DFT results

Calculations on NH₃(ads) → NH₂(ads) + H(ads) on MeCp-covered Rh(211) (1.7 MeCp/nm²) (in-plane cell area 1.78 nm²) with harmonic transition-state theory on rev-vdW-DF2 (remark: this method missed its lab check on clean surfaces' barriers; the layer has a lower arrangement that the search missed) yield a log10 of the forward rate constant in s⁻¹ (200 °C) of 3.5, a log10 of the forward rate constant in s⁻¹ (300 °C) of 4.9, a log10 of the forward rate constant in s⁻¹ (400 °C) of 6.0 and a log10 of the backward rate constant in s⁻¹ (300 °C, per site at unit coverages) of -0.1.
Calculations on the reaction Hf(cyclo[C(CH2)CHCHCHCH])(MeCp)* → Hf(MeCp)* + cyclo[C(CH2)CHCHCHCH]* on Si-terminated HfSi(210) (axes b < c < a) with harmonic transition-state theory on RPBE//rev-vdW-DF2 (remark: an adsorbate's ring lies on the surface, and has nearly left its metal) yield a log10 of the forward rate constant in s⁻¹ (200 °C) of 6.7, a log10 of the forward rate constant in s⁻¹ (300 °C) of 7.9 and a log10 of the forward rate constant in s⁻¹ (400 °C) of 8.8.
Calculations on the reaction Ru(CH3)Cp(CO)2* → Ru(CH2)Cp(CO)2* + H* on Ru(0001) precovered with 10.1 O per nm² (1.59 nm² cell) with harmonic transition-state theory on rev-vdW-DF2 (remark: this method missed its lab check on clean surfaces' barriers; may be too fast, as any rise to the separated fragments isn't counted) yield a log10 of the forward rate constant in s⁻¹ (200 °C) of 0.4, a log10 of the forward rate constant in s⁻¹ (300 °C) of 3.0 and a log10 of the forward rate constant in s⁻¹ (400 °C) of 4.8.
Calculations on the reaction Al(acac)Cl* → Al(acac)* + Cl* on Al-terminated Ni2Al3(10-11) (acac: acetylacetonate) with harmonic transition-state theory on RPBE//rev-vdW-DF2 (remark: the saddle has no imaginary mode on a rigid slab) yield a log10 of the forward rate constant in s⁻¹ (200 °C) of 3.9, a log10 of the forward rate constant in s⁻¹ (300 °C) of 5.4, a log10 of the forward rate constant in s⁻¹ (400 °C) of 6.5 and a log10 of the backward rate constant in s⁻¹ (300 °C, per site at unit coverages) of 7.9.
With harmonic transition-state theory on rev-vdW-DF2, we obtain for adsorbed CH₃CHCH₂ → adsorbed CH₃CCH₂ + adsorbed H on η2-CuAl(001) with Al/Cu termination, lattice axes labelled so that b < c < a (remark: this method missed its lab check on barriers) a log10 of the forward rate constant in s⁻¹ (200 °C) of 1.6, a log10 of the forward rate constant in s⁻¹ (300 °C) of 3.7, a log10 of the forward rate constant in s⁻¹ (400 °C) of 5.1, a log10 of the backward rate constant in s⁻¹ (300 °C, per site at unit coverages) of 8.2 and a log10 of the reaction probability per collision from the gas (300 °C) of -3.1.
Calculations on Al(N(CH₃)₂)F₂* → Al(N(CH₃)₂)F* + F* on the Al-terminated NiAl(100) surface with harmonic transition-state theory on r2SCAN+rVV10//rev-vdW-DF2 (remark: the same calculation in rev-vdW-DF2 missed its lab check on barriers) yield a log10 of the forward rate constant in s⁻¹ (200 °C) of 7.0, a log10 of the forward rate constant in s⁻¹ (300 °C) of 8.1, a log10 of the forward rate constant in s⁻¹ (400 °C) of 8.8, a log10 of the backward rate constant in s⁻¹ (300 °C, per site at unit coverages) of 8.1 and a log10 of the reaction probability per collision from the gas (300 °C) of 0.0.
With harmonic transition-state theory on rev-vdW-DF2, we obtain for CH₃CH(CH₃)OH(ads) → CH₃CH(CH₂)OH(ads) + H(ads) on Mo(110) at a (CH₃)₃CN precoverage of 2.9 nm⁻² (in-plane cell area 1.75 nm²) (remark: this method missed its lab check on clean surfaces' barriers; may be too fast, as any rise to the separated fragments isn't counted) a log10 of the forward rate constant in s⁻¹ (200 °C) of 5.0, a log10 of the forward rate constant in s⁻¹ (300 °C) of 6.2, a log10 of the forward rate constant in s⁻¹ (400 °C) of 7.0 and a log10 of the reaction probability per collision from the gas (300 °C, if the layer doesn't block it) of -7.1.
Calculations on the reaction ZrF₂* → ZrF* + F* on Si-terminated ZrSi₂(021) (axes c < a < b) with harmonic transition-state theory on optB88-vdW//rev-vdW-DF2 (remark: the same calculation in rev-vdW-DF2 missed its lab check on barriers) yield a log10 of the forward rate constant in s⁻¹ (200 °C) of 4.1, a log10 of the forward rate constant in s⁻¹ (300 °C) of 5.6, a log10 of the forward rate constant in s⁻¹ (400 °C) of 6.7 and a log10 of the backward rate constant in s⁻¹ (300 °C, per site at unit coverages) of 8.0.
Calculations on the carbon-depositing step CHC* → CH* + C* on mixed aluminum/ruthenium-terminated RuAl(110) with harmonic transition-state theory on r2SCAN+rVV10//rev-vdW-DF2 (remark: the same calculation in rev-vdW-DF2 missed its lab check on barriers; the slab's lower magnetic state isn't used) yield a log10 of the forward rate constant in s⁻¹ (200 °C) of 1.1, a log10 of the forward rate constant in s⁻¹ (300 °C) of 3.2, a log10 of the forward rate constant in s⁻¹ (400 °C) of 4.7 and a log10 of the backward rate constant in s⁻¹ (300 °C, per site at unit coverages) of -3.0.
Calculations on the H-transfer step from adsorbed CH₂C(O)CCHCHC to the Pt(111) surface, CH₂C(O)CCHCHC* → CHC(O)CCHCHC* + H* with harmonic transition-state theory on r2SCAN+rVV10//rev-vdW-DF2 (remark: the same calculation in rev-vdW-DF2 missed its lab check on barriers) yield a log10 of the forward rate constant in s⁻¹ (200 °C) of 6.6, a log10 of the forward rate constant in s⁻¹ (300 °C) of 7.8, a log10 of the forward rate constant in s⁻¹ (400 °C) of 8.6 and a log10 of the backward rate constant in s⁻¹ (300 °C, per site at unit coverages) of 6.1.
Calculations on the reaction Zr(CH3O)(MeCp)* → Zr(MeCp)* + CH3O* on Al-terminated D023-ZrAl3(110) with harmonic transition-state theory on optB88-vdW//rev-vdW-DF2 (remark: the same calculation in rev-vdW-DF2 missed its lab check on barriers) yield a log10 of the forward rate constant in s⁻¹ (200 °C) of 4.2, a log10 of the forward rate constant in s⁻¹ (300 °C) of 5.7, a log10 of the forward rate constant in s⁻¹ (400 °C) of 6.8 and a log10 of the backward rate constant in s⁻¹ (300 °C, per site at unit coverages) of 4.5.
With harmonic transition-state theory on optB88-vdW//rev-vdW-DF2, we obtain for the surface step Si₂H₆* + I* → SiH₃SiH₂* + HI* on Si-terminated tetragonal MoSi₂(112) with 5.6 I per nm² already adsorbed (in-plane cell area 1.24 nm²) (remark: the same calculation in rev-vdW-DF2 missed its lab check on clean surfaces' barriers; the surface itself rearranges; the layer rearranges into a higher form than its reference, and a lower one may exist; the search may have missed a lower arrangement of the layer) a log10 of the forward rate constant in s⁻¹ (200 °C, per site at unit coverages) of -3.1, a log10 of the forward rate constant in s⁻¹ (300 °C, per site at unit coverages) of -0.5, a log10 of the forward rate constant in s⁻¹ (400 °C, per site at unit coverages) of 1.4 and a log10 of the backward rate constant in s⁻¹ (300 °C, per site at unit coverages) of 4.0.
With harmonic transition-state theory on r2SCAN+rVV10//rev-vdW-DF2, we obtain for SiFI₂* dissociation to SiFI* and I* on NiSi(010) with mixed Ni/Si termination (indexed with b < a < c) (remark: the same calculation in rev-vdW-DF2 missed its lab check on barriers) a log10 of the forward rate constant in s⁻¹ (200 °C) of 10.9, a log10 of the forward rate constant in s⁻¹ (300 °C) of 11.1, a log10 of the forward rate constant in s⁻¹ (400 °C) of 11.2 and a log10 of the backward rate constant in s⁻¹ (300 °C, per site at unit coverages) of 2.3.
Calculations on the reaction Cu(C2H4)* → Cu* + C2H4* on Al/Cu-terminated θ-CuAl2(101) with harmonic transition-state theory on rev-vdW-DF2 (remark: this method missed its lab check on barriers) yield a log10 of the forward rate constant in s⁻¹ (200 °C) of 7.2, a log10 of the forward rate constant in s⁻¹ (300 °C) of 7.9, a log10 of the forward rate constant in s⁻¹ (400 °C) of 8.5 and a log10 of the backward rate constant in s⁻¹ (300 °C, per site at unit coverages) of 9.1.
With harmonic transition-state theory on RPBE//rev-vdW-DF2, we obtain for NiCl₂* + Zn* → NiCl* + ZnCl* on Ni(111) (remark: close to its periodic image, so may depend on the cell's size) a log10 of the forward rate constant in s⁻¹ (200 °C, per site at unit coverages) of 8.5, a log10 of the forward rate constant in s⁻¹ (300 °C, per site at unit coverages) of 9.3, a log10 of the forward rate constant in s⁻¹ (400 °C, per site at unit coverages) of 9.8 and a log10 of the backward rate constant in s⁻¹ (300 °C, per site at unit coverages) of 7.5.
With harmonic transition-state theory on optB88-vdW//rev-vdW-DF2, we obtain for the reaction MoO(OH)Br2* + H* → MoOBr2* + H2O* on Si-terminated Mo5Si3(110) (remark: the same calculation in rev-vdW-DF2 missed its lab check on barriers; only an estimate, as no saddle converged) a log10 of the forward rate constant in s⁻¹ (200 °C, per site at unit coverages) of -5.4, a log10 of the forward rate constant in s⁻¹ (300 °C, per site at unit coverages) of -2.0, a log10 of the forward rate constant in s⁻¹ (400 °C, per site at unit coverages) of 0.4 and a log10 of the backward rate constant in s⁻¹ (300 °C, per site at unit coverages) of 6.2.
With harmonic transition-state theory on optB88-vdW//rev-vdW-DF2, we obtain for the reaction Hf(Cp)* + H* → Hf* + CpH* on Hf/N-terminated HfN(100) (remark: the same calculation in rev-vdW-DF2 missed its lab check on barriers; a lower minimum lies just before the saddle; only an estimate, as no saddle converged) a log10 of the forward rate constant in s⁻¹ (200 °C, per site at unit coverages) of -10.6, a log10 of the forward rate constant in s⁻¹ (300 °C, per site at unit coverages) of -6.5 and a log10 of the forward rate constant in s⁻¹ (400 °C, per site at unit coverages) of -3.7.
Calculations on the reaction AlH3(N(CH3)3)* → AlH3* + N(CH3)3* on Al/Co-terminated CoAl(110) precovered with 14.3 Al per nm² (in-plane cell area 0.91 nm²) with harmonic transition-state theory on rev-vdW-DF2 (remark: this method missed its lab check on clean surfaces' barriers; may be too fast, as any rise to the separated fragments isn't counted) yield a log10 of the forward rate constant in s⁻¹ (200 °C) of 6.9, a log10 of the forward rate constant in s⁻¹ (300 °C) of 8.1, a log10 of the forward rate constant in s⁻¹ (400 °C) of 9.1 and a log10 of the reaction probability per collision from the gas (300 °C) of 0.0.
Calculations on the decomposition of Co(CH₂CHCH₂)(CO)₃* to Co(CH₂CHCH)(CO)₃* + H* over silicon-terminated CoSi₂(111) with preadsorbed chlorine (8.1 atoms/nm²) (in-plane cell area 1.49 nm²) with harmonic transition-state theory on rev-vdW-DF2 (remark: this method missed its lab check on clean surfaces' barriers; the surface itself rearranges; the barrier may be too high, as the path starts above the reactants' lowest state; the layer rearranges into a higher form than its reference, and a lower one may exist; may be too fast, as any rise to the separated fragments isn't counted) yield a log10 of the forward rate constant in s⁻¹ (200 °C) of -7.6, a log10 of the forward rate constant in s⁻¹ (300 °C) of -4.2 and a log10 of the forward rate constant in s⁻¹ (400 °C) of -1.7.
Calculations on the reaction Pt(CO)* → Pt* + CO* on Si-terminated PtSi(011) (axes b < a < c) precovered with 5.1 Cl per nm² (1.58 nm² cell) with harmonic transition-state theory on rev-vdW-DF2 (remark: this method missed its lab check on clean surfaces' barriers; the surface itself rearranges) yield a log10 of the forward rate constant in s⁻¹ (200 °C) of -3.5, a log10 of the forward rate constant in s⁻¹ (300 °C) of -0.9, a log10 of the forward rate constant in s⁻¹ (400 °C) of 1.0 and a log10 of the backward rate constant in s⁻¹ (300 °C, per site at unit coverages) of 11.7.
With harmonic transition-state theory on rev-vdW-DF2, we obtain for the surface reaction Ir(CH₂CHCH₂)(CO)₃(ads) + O(ads) → Ir(CH₂CHCH₂)(CO)₂(ads) + CO₂(ads) on Ir(211) bearing 7.7 preadsorbed O per nm² (in-plane cell area 1.82 nm²) (remark: this method missed its lab check on clean surfaces' barriers; an adsorbed state may be short-lived; it may split as it lands; the barrier may be too high, as the path starts above the reactants' lowest state; a lower path, on which other bonds change too, may exist; may be too fast, as any rise to the separated fragments isn't counted) a log10 of the forward rate constant in s⁻¹ (200 °C, per site at unit coverages) of 0.8, a log10 of the forward rate constant in s⁻¹ (300 °C, per site at unit coverages) of 2.7 and a log10 of the forward rate constant in s⁻¹ (400 °C, per site at unit coverages) of 4.1.
Calculations on Al(CH₃)₂(ads) → Al(CH₃)(ads) + CH₃(ads) on Co(0001) with harmonic transition-state theory on rev-vdW-DF2 (remark: this method missed its lab check on barriers) yield a log10 of the forward rate constant in s⁻¹ (200 °C) of 12.0, a log10 of the forward rate constant in s⁻¹ (300 °C) of 12.1, a log10 of the forward rate constant in s⁻¹ (400 °C) of 12.1 and a log10 of the backward rate constant in s⁻¹ (300 °C, per site at unit coverages) of 7.5.
With harmonic transition-state theory on r2SCAN+rVV10//rev-vdW-DF2, we obtain for the elementary step SiClI* → SiI* + Cl* at the Si/Ti-terminated (0001) surface of Ti₅Si₃ (remark: the same calculation in rev-vdW-DF2 missed its lab check on barriers; run without spin, with rev-vdW-DF2's change with spin added; the program warned about an electronic state; no saddle, and the path may rise further) a log10 of the forward rate constant in s⁻¹ (200 °C) of 9.9, a log10 of the forward rate constant in s⁻¹ (300 °C) of 10.4, a log10 of the forward rate constant in s⁻¹ (400 °C) of 10.8 and a log10 of the backward rate constant in s⁻¹ (300 °C, per site at unit coverages) of 1.6.
With harmonic transition-state theory on r2SCAN+rVV10//rev-vdW-DF2, we obtain for the reaction TaH3(NH3)Cp2* → TaH2(NH3)Cp2* + H* on N-terminated ε-TaN(10-11) (remark: the same calculation in rev-vdW-DF2 missed its lab check on barriers; an adsorbate's ring lies on the surface, and has nearly left its metal; a lower path, on which other bonds change too, may exist) a log10 of the forward rate constant in s⁻¹ (200 °C) of 8.5, a log10 of the forward rate constant in s⁻¹ (300 °C) of 9.3, a log10 of the forward rate constant in s⁻¹ (400 °C) of 9.9 and a log10 of the backward rate constant in s⁻¹ (300 °C, per site at unit coverages) of -4.2.